MgZnGeO4 (space group P4122); r2SCAN; O 2p orbital occupancy per atom 5.2; VBM-referenced center of mass of the occupied O 2p partial DOS -2.74 eV
NaLiPaCl6 (space group P-31c); r2SCAN+rVV10; Pa 6d orbital occupancy per atom 2.1; Pa 5f orbital occupancy per atom 1.8; VBM-referenced center of mass of the occupied Pa 5f partial DOS -1.58 eV; Cl 3p orbital occupancy per atom 5.4; VBM-referenced center of mass of the occupied Cl 3p partial DOS -4.10 eV
Y7Cu3 (space group P63mc); r2SCAN; Y 4d orbital occupancy per atom 2.1; Y 4d-band center vs. E_F (occupied states) -1.28 eV; Cu 3d orbital occupancy per atom 9.7; Cu 3d-band center vs. E_F (occupied states) -3.38 eV
Np(PO4)Cl (space group C2/m); r2SCAN+U; O 2p orbital occupancy per atom 4.9; VBM-referenced center of mass of the occupied O 2p partial DOS -3.28 eV; Cl 3p orbital occupancy per atom 5.3; VBM-referenced center of mass of the occupied Cl 3p partial DOS -1.41 eV
ZrPd5In4 (space group P4/mmm); r2SCAN; Zr 4d orbital occupancy per atom 2.8; Zr 4d-band center vs. E_F (occupied states) -3.00 eV; Pd 4d orbital occupancy per atom 9.3; Pd 4d-band center vs. E_F (occupied states) -3.45 eV; In 5s orbital occupancy per atom 1.0; In 5s-band center vs. E_F (occupied states) -6.52 eV
FeAu2ScO6 (space group C2/c); r2SCAN+U; Fe 3d orbital occupancy per atom 5.7; VBM-referenced center of mass of the occupied Fe 3d partial DOS -6.34 eV; Au 5d orbital occupancy per atom 8.8; VBM-referenced center of mass of the occupied Au 5d partial DOS -4.01 eV; Sc 3d orbital occupancy per atom 1.2; VBM-referenced center of mass of the occupied Sc 3d partial DOS -3.66 eV
C16H12AgClN2O4S (space group P-1); r2SCAN+rVV10; N 2p orbital occupancy per atom 3.6; VBM-referenced center of mass of the occupied N 2p partial DOS -4.11 eV; H 1s orbital occupancy per atom 0.7; VBM-referenced center of mass of the occupied H 1s partial DOS -5.70 eV; S 3p orbital occupancy per atom 3.9; VBM-referenced center of mass of the occupied S 3p partial DOS -2.83 eV
PaOBr (space group C2/m); r2SCAN+rVV10; Pa 6d orbital occupancy per atom 1.8; VBM-referenced center of mass of the occupied Pa 6d partial DOS -4.99 eV; Pa 5f orbital occupancy per atom 1.8; VBM-referenced center of mass of the occupied Pa 5f partial DOS -1.43 eV; O 2p orbital occupancy per atom 4.5; VBM-referenced center of mass of the occupied O 2p partial DOS -6.52 eV
La2Zn15Ga2 (space group R-3m); r2SCAN; La 5d orbital occupancy per atom 3.3; La 5d-band center vs. E_F (occupied states) -2.44 eV; La 4f orbital occupancy per atom 0.2; La 4f-band center vs. E_F (occupied states) -1.66 eV; Zn 3d orbital occupancy per atom 10; Zn 3d-band center vs. E_F (occupied states) -7.91 eV
Y6C2O (space group C2/m); r2SCAN+rVV10; Y 4d orbital occupancy per atom 1.9; Y 4d-band center vs. E_F (occupied states) -1.85 eV; C 2p orbital occupancy per atom 3.3; C 2p-band center vs. E_F (occupied states) -2.25 eV; O 2p orbital occupancy per atom 4.9; O 2p-band center vs. E_F (occupied states) -5.85 eV
MnPt4Zn3 (space group I4/mmm); r2SCAN; Mn 3d orbital occupancy per atom 5.5; Mn 3d-band center vs. E_F (occupied states) -3.17 eV; Pt 5d orbital occupancy per atom 9.3; Pt 5d-band center vs. E_F (occupied states) -3.47 eV; Zn 3d orbital occupancy per atom 10; Zn 3d-band center vs. E_F (occupied states) -7.43 eV
Rh5CuIn6 (space group P2/m); r2SCAN; Rh 4d orbital occupancy per atom 8.5; Rh 4d-band center vs. E_F (occupied states) -2.48 eV; Cu 3d orbital occupancy per atom 9.8; Cu 3d-band center vs. E_F (occupied states) -3.45 eV; In 5s orbital occupancy per atom 1.0; In 5s-band center vs. E_F (occupied states) -6.95 eV
C12H15NO5 (space group P21); r2SCAN+rVV10; C 2p orbital occupancy per atom 2.6; VBM-referenced center of mass of the occupied C 2p partial DOS -5.47 eV; H 1s orbital occupancy per atom 0.7; VBM-referenced center of mass of the occupied H 1s partial DOS -5.86 eV; O 2p orbital occupancy per atom 4.6; VBM-referenced center of mass of the occupied O 2p partial DOS -3.96 eV
FrYZnPo3 (space group Cmcm); r2SCAN+rVV10; Y 4d orbital occupancy per atom 1.9; VBM-referenced center of mass of the occupied Y 4d partial DOS -2.46 eV; Zn 3d orbital occupancy per atom 10; VBM-referenced center of mass of the occupied Zn 3d partial DOS -7.15 eV; Po 6p orbital occupancy per atom 4.8; VBM-referenced center of mass of the occupied Po 6p partial DOS -2.00 eV
Ca4Ni2Ga3 (space group C2/m); r2SCAN; Ni 3d orbital occupancy per atom 9.0; Ni 3d-band center vs. E_F (occupied states) -1.92 eV; Ga 4s orbital occupancy per atom 1.5; Ga 4s-band center vs. E_F (occupied states) -6.32 eV; Ga 4p orbital occupancy per atom 2.9; Ga 4p-band center vs. E_F (occupied states) -2.36 eV
BaMg6Ga2 (space group P4/mmm); r2SCAN; Ba 5p orbital occupancy per atom 6.0; Ba 5p-band center vs. E_F (occupied states) -13.55 eV; Ga 4s orbital occupancy per atom 1.5; Ga 4s-band center vs. E_F (occupied states) -6.03 eV; Ga 4p orbital occupancy per atom 3.3; Ga 4p-band center vs. E_F (occupied states) -1.79 eV
Ba7PtAu3 (space group Cm); r2SCAN; Ba 5p orbital occupancy per atom 6.0; Ba 5p-band center vs. E_F (occupied states) -14.49 eV; Pt 5d orbital occupancy per atom 9.5; Pt 5d-band center vs. E_F (occupied states) -3.07 eV; Au 5d orbital occupancy per atom 9.9; Au 5d-band center vs. E_F (occupied states) -4.61 eV
Sr2Ir4InSb3 (space group P-4m2); r2SCAN; Ir 5d orbital occupancy per atom 8.3; Ir 5d-band center vs. E_F (occupied states) -2.72 eV; In 5s orbital occupancy per atom 1.3; In 5s-band center vs. E_F (occupied states) -6.12 eV; In 5p orbital occupancy per atom 2.2; In 5p-band center vs. E_F (occupied states) -3.60 eV
K5U2O4F9 (space group C2/c); r2SCAN; K 3p orbital occupancy per atom 6.0; VBM-referenced center of mass of the occupied K 3p partial DOS -10.32 eV; U 6d orbital occupancy per atom 1.6; VBM-referenced center of mass of the occupied U 6d partial DOS -2.89 eV; U 5f orbital occupancy per atom 2.5; VBM-referenced center of mass of the occupied U 5f partial DOS -1.43 eV
Ce2PoO2 (space group I4/mmm); r2SCAN; O 2p orbital occupancy per atom 4.7; VBM-referenced center of mass of the occupied O 2p partial DOS -5.00 eV
Zr2Rh5InB2 (space group P4/mbm); r2SCAN; Zr 4d orbital occupancy per atom 2.8; Zr 4d-band center vs. E_F (occupied states) -3.35 eV; Rh 4d orbital occupancy per atom 8.2; Rh 4d-band center vs. E_F (occupied states) -3.53 eV; In 5s orbital occupancy per atom 1.0; In 5s-band center vs. E_F (occupied states) -7.13 eV
Fr2LiBiBr6 (space group Fm-3m); r2SCAN+rVV10; Bi 6s orbital occupancy per atom 2.0; VBM-referenced center of mass of the occupied Bi 6s partial DOS -9.27 eV; Bi 6p orbital occupancy per atom 2.0; Br 4p orbital occupancy per atom 5.6; VBM-referenced center of mass of the occupied Br 4p partial DOS -1.29 eV
C13H12ClCuN9S (space group Cmc21); r2SCAN+rVV10; H 1s orbital occupancy per atom 0.6; VBM-referenced center of mass of the occupied H 1s partial DOS -7.71 eV; S 3p orbital occupancy per atom 4.4; VBM-referenced center of mass of the occupied S 3p partial DOS -1.61 eV; Cl 3p orbital occupancy per atom 5.7; VBM-referenced center of mass of the occupied Cl 3p partial DOS -1.59 eV
Ca2PtZn5 (space group Cmcm); r2SCAN; Pt 5d orbital occupancy per atom 9.5; Pt 5d-band center vs. E_F (occupied states) -2.90 eV; Zn 3d orbital occupancy per atom 10; Zn 3d-band center vs. E_F (occupied states) -7.49 eV
Sr2Ag2Zn15 (space group R-3m); r2SCAN; Ag 4d orbital occupancy per atom 9.9; Ag 4d-band center vs. E_F (occupied states) -5.28 eV; Zn 3d orbital occupancy per atom 10; Zn 3d-band center vs. E_F (occupied states) -7.63 eV
Y(HSeO3)(SeO3)·2H2O (space group P212121); r2SCAN+rVV10; O 2p orbital occupancy per atom 4.9; VBM-referenced center of mass of the occupied O 2p partial DOS -2.59 eV
ScNiPt2 (space group P4/mmm); r2SCAN; Sc 3d orbital occupancy per atom 1.9; Sc 3d-band center vs. E_F (occupied states) -3.05 eV; Ni 3d orbital occupancy per atom 8.8; Ni 3d-band center vs. E_F (occupied states) -1.64 eV; Pt 5d orbital occupancy per atom 9.0; Pt 5d-band center vs. E_F (occupied states) -3.62 eV
Y2CS (space group P63/mmc); r2SCAN; Y 4d orbital occupancy per atom 1.8; C 2p orbital occupancy per atom 3.4; VBM-referenced center of mass of the occupied C 2p partial DOS -0.98 eV; S 3p orbital occupancy per atom 4.8; VBM-referenced center of mass of the occupied S 3p partial DOS -3.40 eV
YGaSe2 (space group R-3m); r2SCAN+rVV10; Y 4d orbital occupancy per atom 1.8; Ga 4s orbital occupancy per atom 1.9; VBM-referenced center of mass of the occupied Ga 4s partial DOS -4.46 eV; Ga 4p orbital occupancy per atom 1.0; Se 4p orbital occupancy per atom 4.6; VBM-referenced center of mass of the occupied Se 4p partial DOS -3.52 eV
MgAg2Zn (space group Imm2); r2SCAN; Ag 4d orbital occupancy per atom 9.9; Ag 4d-band center vs. E_F (occupied states) -5.34 eV; Zn 3d orbital occupancy per atom 10; Zn 3d-band center vs. E_F (occupied states) -7.68 eV
Hg5Se4S (space group R3m); r2SCAN+rVV10; Hg 5d orbital occupancy per atom 10; Hg 5d-band center vs. E_F (occupied states) -6.69 eV; Se 4p orbital occupancy per atom 5.0; Se 4p-band center vs. E_F (occupied states) -2.63 eV; S 3p orbital occupancy per atom 5.0; S 3p-band center vs. E_F (occupied states) -2.98 eV
CaAgAu2 (space group Pmmn); r2SCAN; Ag 4d orbital occupancy per atom 9.9; Ag 4d-band center vs. E_F (occupied states) -4.66 eV; Au 5d orbital occupancy per atom 9.8; Au 5d-band center vs. E_F (occupied states) -4.35 eV